Relaxed structures from a DFT study of a Ga vacancy near the interface of HfO2 on GaN(0001)

They can include metastable forms and reference structures, such as a clean host or a free molecule. Learned potentials proposed many of the starting structures, and made any amorphous part.

A periodic cell (Ga74H4Hf36N75O73, charge +3), relaxed in HSE06:
262
Lattice="11.4785 0 0 -0.4415 11.47 0 0.3635 -0.1144 23.3649" pbc="T T T"
N 6.717 0.445 0.077
N 8.92 2.622 0.056
N 5.765 3.443 0.06
N 2.555 4.029 0.126
N 10.936 4.744 0.134
N 4.853 6.434 0.149
N 10.26 7.883 0.096
N 0.982 10.281 0.138
N 0.567 1.649 0.161
N 7.005 8.659 0.22
N 4.156 9.373 0.216
N 3.642 1.027 0.326
N 7.991 5.669 0.278
N 1.833 7.061 0.253
N 9.323 10.954 0.311
Ga 4.358 4.609 0.743
Ga 0.539 8.461 0.736
Ga 8.826 9.098 0.703
Ga 8.476 0.869 0.793
Ga 5.381 1.67 0.829
Ga 10.694 2.942 0.804
Ga 7.538 3.817 0.772
Ga 1.218 5.274 0.825
Ga 9.812 6.123 0.83
Ga 2.792 10.637 0.753
Ga 2.228 2.247 0.908
Ga 5.838 10.11 0.85
Ga 6.624 6.881 0.965
Ga 3.555 7.657 0.959
Ga -0.352 11.443 0.959
N 7.543 3.827 2.749
N 4.406 4.591 2.741
N 8.856 9.154 2.719
N 2.72 10.698 2.748
N 8.445 0.774 2.754
N 5.355 1.56 2.773
N 2.245 2.281 2.846
N 10.646 3.026 2.796
N 1.319 5.315 2.784
N 9.75 6.103 2.797
N 0.492 8.407 2.767
N 5.804 9.991 2.8
N 6.64 6.871 2.864
N 3.561 7.642 2.866
N 11.075 11.445 2.867
Ga 10.17 7.901 3.347
Ga 6.681 0.295 3.419
Ga 3.595 1.008 3.402
Ga 8.867 2.549 3.404
Ga 5.765 3.347 3.389
Ga 2.661 4.077 3.444
Ga 7.983 5.59 3.433
Ga 1.791 7.08 3.389
Ga 7.104 8.681 3.415
Ga 4.037 9.446 3.414
Ga 0.968 10.194 3.373
Ga 9.285 10.927 3.401
Ga 0.475 1.771 3.459
Ga 11.06 4.811 3.451
Ga 4.869 6.342 3.451
N 5.758 3.309 5.349
N 6.662 0.243 5.368
N 3.57 0.998 5.364
N 0.46 1.756 5.411
N 8.848 2.522 5.371
N 2.644 4.078 5.424
N 11.067 4.825 5.443
N 7.963 5.587 5.392
N 4.871 6.344 5.387
N 1.789 7.071 5.39
N 10.168 7.884 5.363
N 7.097 8.646 5.386
N 4.007 9.415 5.361
N 0.926 10.183 5.371
N 9.291 10.919 5.372
Ga 0.479 8.381 5.666
Ga 8.419 0.731 6.008
Ga 5.342 1.519 5.976
Ga 2.237 2.265 5.993
Ga 10.601 3.025 6.016
Ga 7.52 3.792 5.996
Ga 4.432 4.568 6.003
Ga 9.721 6.098 5.994
Ga 6.624 6.863 6.021
Ga 3.559 7.632 6.028
Ga 8.849 9.153 6.021
Ga 5.765 9.926 5.995
Ga 2.704 10.684 5.981
Ga 11.047 11.439 5.984
Ga 1.341 5.332 6.174
N 5.357 1.495 7.93
N 2.234 2.201 7.949
N 4.424 4.544 7.947
N 3.576 7.647 7.927
N 0.69 8.171 7.934
N 5.746 9.92 7.948
N 2.69 10.662 7.942
N 8.421 0.674 7.968
N 10.552 2.976 7.985
N 7.509 3.757 7.962
N 9.674 6.084 7.965
N 6.6 6.848 7.993
N 8.858 9.134 8.005
N 11.031 11.427 7.96
N 1.272 5.186 8.218
Ga 3.618 0.99 8.543
Ga 6.649 0.199 8.594
Ga 0.457 1.779 8.592
Ga 8.796 2.449 8.597
Ga 5.729 3.279 8.584
Ga 2.715 3.963 8.577
Ga 10.919 4.761 8.587
Ga 7.88 5.536 8.586
Ga 4.767 6.338 8.598
N 1.433 7.67 8.615
Ga 7.016 8.651 8.616
Ga 3.998 9.354 8.595
Ga 0.992 10.506 8.696
Ga 9.29 10.912 8.687
Ga 9.821 7.746 8.815
Ga 1.303 5.331 10.446
N 6.649 0.173 10.539
N 3.583 0.955 10.463
N 5.695 3.27 10.526
N 7.898 5.551 10.536
N 0.89 10.147 10.54
N 0.488 1.735 10.56
N 8.809 2.442 10.564
N 2.681 4.029 10.59
N 10.938 4.837 10.611
N 4.769 6.299 10.575
N 7.061 8.659 10.562
N 3.958 9.353 10.561
N 10.125 7.81 10.689
N 9.321 10.902 10.653
Ga 5.345 1.472 11.134
Ga 2.297 2.213 11.142
Ga 10.59 2.998 11.075
Ga 7.46 3.738 11.068
Ga 6.577 6.867 11.072
Ga 2.696 10.678 11.15
Ga 8.37 0.646 11.241
Ga 11.507 -0.021 11.316
Ga 4.423 4.514 11.343
O 1.667 6.973 11.322
Ga 3.581 7.617 11.259
Ga 0.346 8.461 11.254
Ga 5.722 9.919 11.283
Ga 9.574 6.029 11.403
Ga 8.772 9.151 11.394
O 5.423 1.321 12.934
O 10.526 2.785 12.92
O 7.472 3.639 12.924
O 6.453 6.913 12.902
H 8.823 9.162 12.94
O 2.475 1.942 12.978
O 2.64 10.808 12.951
O 0.362 0.075 13.144
O 3.491 7.717 13.117
O 0.566 8.7 13.065
O 5.652 9.898 13.128
O 8.309 0.591 13.17
O 4.597 4.415 13.193
O 9.037 6.073 13.193
Hf 1.621 7.129 13.845
Hf 0.675 2.038 13.98
Hf 8.781 2.448 13.958
Hf 3.982 0.868 14.077
Hf 6.842 5.269 14.07
Hf 5.271 8.117 14.184
Hf 1.178 10.265 14.363
O 0.086 5.957 14.498
O 1.584 3.664 14.663
Hf 7.042 11.054 14.831
O 5.201 6.222 14.851
O 6.983 8.959 14.965
O 8.837 4.136 15.08
Hf 9.625 6.108 15.107
Hf 4.03 4.495 15.15
O 10.373 1.887 15.345
O 2.61 6.007 15.261
O 1.568 8.325 15.384
O 2.888 10.767 15.364
O 5.635 0.357 15.528
O 1.382 0.929 15.488
O 7.803 1.678 15.638
O 3.997 2.355 15.591
O 6.018 4.047 15.683
O 7.663 6.335 15.706
O 11.298 10.035 15.802
O 4.287 8.512 16.025
O 8.69 10.671 15.955
Hf 0.895 4.797 16.159
O 9.81 7.794 16.357
Hf 11.029 0.242 16.656
Hf 7.935 8.763 16.691
Hf 6.038 2.153 16.758
O 10.292 5.022 16.809
Hf 4.232 10.431 16.847
Hf 9.405 3.054 16.942
Hf 3.001 7.195 16.939
O 2.684 4.195 16.995
O 4.592 5.679 17.141
O 6.339 10.175 17.058
Hf 2.484 2.065 17.16
O 0.35 3.167 17.234
Hf 0.098 8.573 17.225
O 0.896 6.53 17.29
Hf 6.668 5.475 17.401
O 7.544 3.49 17.567
O 3.612 0.472 17.851
O 6.781 7.504 17.931
O 2.115 8.902 17.853
O 1.039 0.887 17.984
O 9.932 1.411 18.022
O 4.455 2.767 18.191
O 10.669 10.177 18.174
O 6.199 0.871 18.345
O 8.516 5.955 18.646
O 8.235 9.473 18.674
Hf 3.778 4.663 18.796
Hf 10.442 5.754 18.761
O 4.513 9.799 18.814
O 3.124 6.679 18.94
O 10.903 7.679 19.102
Hf 6.457 10.521 19.125
Hf 11.591 2.247 19.185
O 5.829 4.899 19.224
O 2.092 3.145 19.288
O 10.196 3.794 19.329
Hf 4.423 1.049 19.693
Hf 2.941 8.865 19.717
Hf 7.798 7.571 19.768
Hf 9.73 10.438 19.915
O 8.432 0.121 20.386
O 11.399 0.579 20.402
O 6.477 8.945 20.509
O 2.499 10.648 20.46
O 5.825 0.004 20.745
O 5.633 2.446 20.719
O 10.088 5.901 20.927
O 9.156 8.615 20.872
O 3.918 4.668 20.959
O 1.369 5.244 21.021
O 1.528 7.916 20.958
Hf 6.154 4.363 21.141
O 4.106 7.841 21.056
O 2.892 1.533 21.151
O 11.631 2.918 21.211
O 7.997 3.434 21.186
O 6.874 6.428 21.218
O 11.237 9.82 21.201
Hf 10.982 7.788 21.274
Hf 7.201 1.294 21.474
Hf 2.117 3.41 21.46
Hf 1.49 -0.099 21.585
Hf 10.003 3.972 21.577
Hf 2.753 6.448 21.627
Hf 5.782 8.046 22.13
H 3.958 1.02 22.678
H 8.234 5.787 22.654
H 9.775 10.877 22.666

A periodic cell (Ga74H4Hf36N75O73, charge +2, net moment 1 μB), relaxed in HSE06:
262
Lattice="11.4785 0 0 -0.4415 11.47 0 0.3635 -0.1144 23.3649" pbc="T T T"
N 6.704 0.428 0.097
N 8.898 2.594 0.06
N 5.754 3.419 0.07
N 2.541 4.01 0.124
N 10.921 4.727 0.137
N 10.243 7.867 0.112
N 0.973 10.262 0.142
N 0.555 1.621 0.163
N 4.842 6.416 0.167
N 1.817 7.038 0.243
N 6.991 8.641 0.244
N 4.141 9.354 0.234
N 3.63 1.005 0.34
N 7.977 5.656 0.307
N 9.311 10.93 0.344
Ga 8.816 9.075 0.748
Ga 8.464 0.845 0.816
Ga 5.367 1.65 0.85
Ga 10.677 2.92 0.805
Ga 7.528 3.801 0.785
Ga 4.346 4.59 0.752
Ga 1.204 5.255 0.834
Ga 0.526 8.445 0.751
Ga 2.772 10.617 0.777
Ga 2.216 2.228 0.914
Ga 9.802 6.11 0.858
Ga 5.825 10.093 0.873
Ga 6.608 6.866 0.993
Ga 3.53 7.633 0.972
Ga -0.356 11.413 0.982
N 0.481 8.395 2.746
N 8.433 0.758 2.773
N 5.343 1.551 2.791
N 2.232 2.268 2.848
N 10.632 3.005 2.795
N 7.533 3.819 2.763
N 4.393 4.585 2.756
N 1.302 5.301 2.784
N 9.743 6.1 2.822
N 8.856 9.13 2.754
N 5.794 9.977 2.822
N 2.703 10.681 2.768
N 6.619 6.86 2.893
N 3.534 7.63 2.881
N 11.072 11.42 2.884
Ga 6.67 0.283 3.439
Ga 3.579 0.993 3.415
Ga 8.855 2.537 3.418
Ga 5.754 3.34 3.404
Ga 1.743 7.077 3.413
Ga 10.198 7.895 3.417
Ga 7.103 8.67 3.442
Ga 4.022 9.434 3.428
Ga 0.952 10.149 3.431
Ga 9.281 10.911 3.424
Ga 0.463 1.749 3.468
Ga 2.642 4.067 3.451
Ga 11.045 4.792 3.462
Ga 7.975 5.585 3.455
Ga 4.842 6.339 3.473
N 6.649 0.238 5.386
N 3.567 0.995 5.369
N 0.451 1.739 5.412
N 8.829 2.516 5.382
N 5.746 3.319 5.363
N 2.631 4.067 5.424
N 11.046 4.802 5.442
N 7.945 5.594 5.412
N 4.831 6.368 5.432
N 1.75 7.041 5.371
N 10.211 7.883 5.406
N 7.102 8.645 5.409
N 3.999 9.403 5.385
N 0.928 10.147 5.392
N 9.287 10.912 5.384
Ga 8.416 0.72 6.02
Ga 5.331 1.523 5.99
Ga 2.224 2.255 5.995
Ga 10.592 3.004 6.026
Ga 7.512 3.798 6.017
Ga 4.409 4.568 6.01
Ga 9.72 6.102 6.013
Ga 6.605 6.872 6.036
Ga 3.465 7.637 5.974
Ga 0.52 8.355 6.005
Ga 8.875 9.136 6.048
Ga 5.764 9.918 6.009
Ga 2.688 10.687 6.005
Ga 11.057 11.412 6.003
Ga 1.314 5.318 6.179
N 5.35 1.516 7.939
N 2.226 2.2 7.942
N 8.411 0.664 7.979
N 10.548 2.939 7.985
N 7.503 3.79 7.98
N 4.394 4.574 7.955
N 9.677 6.1 7.972
N 6.508 6.88 8.008
N 3.212 7.718 7.968
N 0.785 8.305 7.999
N 8.933 9.093 8.019
N 5.75 9.888 7.965
N 2.696 10.691 7.955
N 11.062 11.388 7.965
N 1.242 5.154 8.2
Ga 3.594 0.99 8.543
Ga 6.636 0.206 8.597
Ga 0.463 1.712 8.585
Ga 8.788 2.452 8.595
Ga 5.721 3.303 8.597
Ga 2.685 3.952 8.568
Ga 10.89 4.736 8.566
Ga 7.888 5.598 8.589
Ga 4.696 6.351 8.629
N 1.934 7.711 8.631
Ga 7.098 8.65 8.625
Ga 3.99 9.444 8.626
Ga 0.953 10.201 8.605
Ga 10.246 7.798 8.691
Ga 9.319 10.895 8.664
Ga 1.295 5.407 10.362
N 6.644 0.204 10.542
N 3.594 0.994 10.456
N 5.688 3.302 10.542
N 7.874 5.586 10.538
N 0.903 10.161 10.539
N 0.492 1.75 10.55
N 8.813 2.469 10.564
N 2.673 4.083 10.569
N 10.935 4.858 10.588
N 4.728 6.351 10.579
N 7.072 8.687 10.566
N 3.966 9.389 10.579
N 9.338 10.92 10.634
N 10.179 7.825 10.653
Ga 2.296 2.259 11.092
Ga 10.61 3.022 11.059
Ga 7.464 3.766 11.061
Ga 6.561 6.908 11.064
Ga 2.668 10.727 11.124
Ga 8.39 0.66 11.197
Ga 5.336 1.499 11.165
Ga 11.537 -0.017 11.293
Ga 4.404 4.543 11.348
Ga 3.529 7.662 11.269
Ga 0.373 8.486 11.258
Ga 8.823 9.147 11.338
Ga 5.739 9.948 11.281
Ga 9.579 6.077 11.352
O 1.658 6.963 11.413
O 2.509 2.047 12.916
O 10.566 2.798 12.91
O 7.485 3.654 12.926
O 6.4 6.958 12.896
H 8.851 9.166 12.895
O 2.621 10.872 12.931
O 5.385 1.326 12.965
O 0.38 0.092 13.146
O 8.32 0.61 13.126
O 3.472 7.786 13.136
O 0.569 8.728 13.091
O 5.704 9.958 13.142
O 4.656 4.483 13.206
O 9.007 6.106 13.162
Hf 1.6 7.144 13.841
Hf 0.75 2.04 13.941
Hf 8.819 2.469 13.919
Hf 6.809 5.301 14.03
Hf 3.924 0.887 14.12
Hf 5.228 8.138 14.203
Hf 1.22 10.281 14.366
O 0.071 5.977 14.491
O 1.576 3.686 14.696
Hf 6.972 11.062 14.692
O 5.195 6.265 14.875
O 6.935 8.979 14.974
O 8.933 4.139 15.053
Hf 9.605 6.18 15.071
Hf 4.04 4.527 15.187
O 1.81 0.989 15.284
O 2.598 6.027 15.271
O 3.014 10.638 15.304
O 10.447 1.846 15.351
O 1.523 8.329 15.414
O 5.66 0.349 15.542
O 7.812 1.702 15.575
O 4.11 2.407 15.614
O 6.055 4.092 15.675
O 7.654 6.347 15.694
O -0.109 10.173 15.848
O 8.607 10.676 15.932
O 4.296 8.478 16.094
Hf 0.857 4.839 16.154
O 9.794 7.892 16.297
Hf 10.747 0.186 16.671
Hf 6.087 2.162 16.726
Hf 7.864 8.754 16.704
O 10.218 5.162 16.809
Hf 9.446 3.135 16.898
Hf 4.256 10.419 16.875
O 2.638 4.171 17.002
Hf 2.969 7.201 16.963
Hf 2.522 2.021 17.097
O 4.567 5.635 17.131
O 6.309 10.119 17.135
Hf 0.077 8.613 17.218
O 0.17 3.33 17.289
O 0.875 6.551 17.31
Hf 6.668 5.464 17.397
O 7.567 3.515 17.55
O 0.924 0.984 17.748
O 3.576 0.456 17.846
O 6.759 7.482 17.943
O 2.088 8.904 17.883
O 9.843 1.465 18.032
O 4.461 2.756 18.2
O 10.59 10.184 18.181
O 6.181 0.858 18.32
O 8.517 5.964 18.676
O 8.21 9.465 18.7
Hf 3.755 4.636 18.792
Hf 10.46 5.767 18.779
O 3.116 6.662 18.949
O 4.479 9.825 18.868
Hf 11.57 2.26 19.144
O 10.872 7.706 19.104
O 5.815 4.9 19.22
Hf 6.437 10.517 19.172
O 2.066 3.09 19.274
O 10.198 3.825 19.408
Hf 4.438 1.08 19.678
Hf 2.917 8.86 19.743
Hf 7.786 7.561 19.783
Hf 9.7 10.432 19.951
O 11.448 0.551 20.31
O 8.431 0.129 20.423
O 6.449 8.934 20.533
O 2.449 10.619 20.492
O 5.647 2.458 20.709
O 5.824 0.033 20.762
O 9.123 8.613 20.9
O 3.902 4.647 20.953
O 1.349 5.203 20.983
O 10.078 5.923 20.959
O 1.49 7.891 20.959
Hf 6.143 4.377 21.139
O 4.078 7.822 21.081
O 2.913 1.523 21.156
O 11.621 2.866 21.219
O 7.989 3.453 21.208
O 6.857 6.422 21.231
Hf 10.948 7.798 21.308
O 11.185 9.838 21.262
Hf 7.202 1.319 21.513
Hf 2.095 3.376 21.46
Hf 1.47 -0.09 21.604
Hf 10.01 3.976 21.574
Hf 2.719 6.421 21.616
Hf 5.759 8.032 22.157
H 3.955 0.991 22.69
H 8.229 5.773 22.682
H 9.766 10.829 22.699

A periodic cell (Ga74H4Hf36N75O73, charge +1), relaxed in HSE06:
262
Lattice="11.4785 0 0 -0.4415 11.47 0 0.3635 -0.1144 23.3649" pbc="T T T"
N 6.708 0.437 0.082
N 8.908 2.611 0.053
N 5.754 3.436 0.062
N 2.541 4.03 0.125
N 10.931 4.74 0.134
N 10.246 7.876 0.1
N 0.973 10.274 0.128
N 0.563 1.645 0.153
N 4.836 6.431 0.17
N 6.993 8.651 0.228
N 4.138 9.362 0.228
N 3.63 1.02 0.33
N 7.98 5.665 0.291
N 1.82 7.051 0.251
N 9.314 10.945 0.322
Ga 8.818 9.089 0.737
Ga 8.469 0.86 0.806
Ga 5.369 1.661 0.835
Ga 10.684 2.939 0.809
Ga 7.531 3.812 0.778
Ga 4.346 4.602 0.754
Ga 0.525 8.456 0.757
Ga 2.769 10.63 0.775
Ga 2.219 2.246 0.916
Ga 1.208 5.275 0.852
Ga 9.805 6.119 0.852
Ga 5.825 10.101 0.865
Ga 6.615 6.875 0.984
Ga 3.527 7.647 0.989
Ga -0.353 11.433 0.968
N 7.537 3.826 2.749
N 0.476 8.408 2.743
N 8.848 9.145 2.732
N 8.436 0.772 2.759
N 5.344 1.555 2.773
N 2.233 2.289 2.845
N 10.639 3.025 2.793
N 4.396 4.588 2.751
N 1.309 5.332 2.803
N 9.744 6.107 2.807
N 5.792 9.986 2.809
N 2.695 10.694 2.759
N 6.624 6.866 2.879
N 3.535 7.642 2.898
N 11.069 11.438 2.866
Ga 6.675 0.291 3.428
Ga 3.576 1.006 3.409
Ga 8.863 2.548 3.414
Ga 5.762 3.34 3.394
Ga 7.981 5.591 3.45
Ga 10.186 7.907 3.415
Ga 7.1 8.677 3.438
Ga 4.018 9.455 3.43
Ga 0.939 10.161 3.441
Ga 9.282 10.921 3.42
Ga 0.463 1.761 3.469
Ga 2.642 4.087 3.462
Ga 11.051 4.814 3.474
Ga 4.852 6.34 3.464
Ga 1.736 7.113 3.467
N 5.764 3.3 5.345
N 6.657 0.242 5.369
N 3.56 1.014 5.357
N 0.45 1.759 5.405
N 8.846 2.527 5.373
N 2.634 4.095 5.433
N 11.065 4.831 5.449
N 7.95 5.585 5.4
N 4.854 6.34 5.417
N 1.755 7.112 5.437
N 10.165 7.89 5.364
N 7.076 8.64 5.397
N 3.992 9.43 5.381
N 0.904 10.166 5.379
N 9.279 10.919 5.372
Ga 3.53 7.641 5.945
Ga 8.421 0.731 6.013
Ga 5.33 1.51 5.98
Ga 2.218 2.277 5.995
Ga 10.606 3.032 6.029
Ga 7.523 3.794 6.016
Ga 4.431 4.541 5.997
Ga 9.72 6.123 6.012
Ga 6.618 6.86 6.038
Ga 5.759 9.928 6.005
Ga 2.651 10.704 5.995
Ga 11.047 11.429 6.019
Ga 0.434 8.396 6.122
Ga 8.848 9.143 6.053
Ga 1.33 5.376 6.207
N 5.343 1.452 7.926
N 2.211 2.248 7.94
N 4.461 4.418 7.928
N 3.446 7.935 7.946
N 2.599 10.768 7.932
N 11.461 -0.003 7.967
N 8.411 0.695 7.967
N 10.566 2.994 7.986
N 7.52 3.772 7.979
N 9.675 6.116 7.963
N 6.559 6.827 8.012
N 0.348 8.457 7.996
N 8.788 9.131 8.009
N 5.728 9.909 7.955
N 1.282 5.209 8.231
Ga 3.553 1.027 8.537
Ga 6.664 0.197 8.593
Ga 0.456 1.743 8.588
Ga 8.823 2.462 8.593
Ga 5.775 3.188 8.598
Ga 2.712 3.976 8.571
Ga 10.912 4.793 8.563
Ga 7.952 5.575 8.596
Ga 7.034 8.641 8.639
Ga 3.957 9.668 8.645
Ga 0.853 10.15 8.571
Ga 9.301 10.898 8.643
Ga 10.177 7.881 8.651
Ga 4.977 6.014 8.764
N 3.324 7.106 8.854
Ga 1.315 5.4 10.341
N 6.667 0.192 10.539
N 3.6 0.999 10.453
N 5.726 3.256 10.545
N 7.931 5.559 10.547
N 0.899 10.179 10.532
N 0.506 1.767 10.56
N 8.839 2.464 10.565
N 2.715 4.093 10.579
N 10.962 4.86 10.591
N 7.059 8.677 10.583
N 3.979 9.44 10.563
N 9.342 10.923 10.625
N 4.91 6.245 10.678
N 10.13 7.841 10.663
Ga 3.55 7.606 11.003
Ga 2.312 2.27 11.088
Ga 10.625 3.035 11.062
Ga 7.492 3.754 11.065
Ga 6.66 6.892 11.13
Ga 2.65 10.729 11.119
Ga 8.407 0.658 11.191
Ga 5.349 1.466 11.165
Ga 0.35 8.49 11.195
Ga 11.542 -0.012 11.274
Ga 9.621 6.086 11.348
O 1.647 6.99 11.304
Ga 8.817 9.158 11.344
Ga 5.736 9.942 11.278
Ga 4.455 4.489 11.398
O 2.524 2.042 12.915
O 10.572 2.805 12.917
O 7.499 3.645 12.932
H 8.798 9.225 12.905
O 2.627 10.873 12.929
O 5.397 1.3 12.968
O 6.493 6.959 12.957
O 3.507 7.719 13.004
O 0.592 8.712 13.049
O 0.383 0.087 13.142
O 8.323 0.608 13.127
O 5.706 9.956 13.142
O 4.7 4.419 13.245
O 9.041 6.093 13.165
Hf 1.651 7.142 13.77
Hf 0.759 2.031 13.927
Hf 8.828 2.457 13.918
Hf 3.927 0.881 14.119
Hf 6.842 5.281 14.062
Hf 5.21 8.11 14.143
Hf 1.223 10.257 14.332
O 0.098 5.987 14.472
O 1.581 3.682 14.678
Hf 6.967 11.034 14.673
O 5.209 6.247 14.87
O 6.914 8.961 14.969
O 8.923 4.139 15.056
Hf 9.635 6.181 15.058
Hf 4.058 4.515 15.196
O 2.616 6.016 15.24
O 1.819 1.003 15.287
O 10.45 1.835 15.346
O 3.006 10.637 15.298
O 1.556 8.319 15.36
O 5.668 0.331 15.544
O 7.819 1.7 15.582
O 4.13 2.396 15.622
O 6.072 4.086 15.708
O 7.68 6.354 15.721
O -0.086 10.171 15.839
O 8.61 10.653 15.92
Hf 0.871 4.836 16.129
O 4.299 8.467 16.054
O 9.808 7.894 16.284
Hf 10.743 0.17 16.655
Hf 6.102 2.145 16.726
Hf 7.851 8.718 16.685
O 10.238 5.156 16.798
Hf 9.454 3.128 16.893
Hf 2.981 7.191 16.928
Hf 4.252 10.395 16.856
O 2.644 4.162 16.993
Hf 2.522 2.009 17.084
O 4.571 5.628 17.129
O 6.309 10.1 17.13
Hf 0.091 8.606 17.195
O 0.184 3.32 17.273
O 0.892 6.557 17.276
Hf 6.676 5.45 17.404
O 7.584 3.504 17.567
O 0.93 0.972 17.749
O 3.586 0.444 17.835
O 2.108 8.903 17.849
O 9.85 1.452 18.021
O 6.744 7.47 17.954
O 4.452 2.744 18.213
O 10.597 10.17 18.167
O 6.196 0.853 18.325
O 8.526 5.967 18.666
O 8.213 9.445 18.687
Hf 3.751 4.631 18.79
Hf 10.465 5.762 18.766
O 3.116 6.663 18.927
O 4.483 9.806 18.856
Hf 11.574 2.254 19.133
O 10.904 7.694 19.092
O 5.814 4.886 19.22
Hf 6.44 10.5 19.156
O 2.053 3.112 19.281
O 10.198 3.82 19.389
Hf 4.438 1.065 19.667
Hf 2.92 8.832 19.72
Hf 7.78 7.553 19.783
Hf 9.707 10.417 19.933
O 11.448 0.545 20.304
O 8.437 0.112 20.409
O 6.453 8.931 20.533
O 2.455 10.603 20.469
O 5.643 2.443 20.712
O 5.825 0.017 20.751
O 10.083 5.916 20.947
O 9.135 8.598 20.883
O 3.904 4.641 20.952
O 1.356 5.206 21
O 1.506 7.881 20.962
O 2.907 1.517 21.137
Hf 6.14 4.361 21.14
O 4.084 7.806 21.067
O 11.61 2.865 21.209
O 7.989 3.44 21.195
O 6.852 6.413 21.232
O 11.197 9.824 21.237
Hf 10.963 7.786 21.3
Hf 7.204 1.301 21.492
Hf 2.082 3.372 21.465
Hf 1.481 -0.106 21.584
Hf 10.005 3.971 21.57
Hf 2.733 6.413 21.637
Hf 5.753 8.035 22.158
H 3.947 1.005 22.681
H 8.229 5.782 22.667
H 9.765 10.85 22.677
